Compound, Space group, Functional, Nearest neighbours (S–O) [Å], Nearest neighbours (Sn–O) [Å], Nearest neighbours (Ba–O) [Å]
BaSn(SO4)2, P-3, DFT (r2SCAN), 1.48, 2.47, 2.92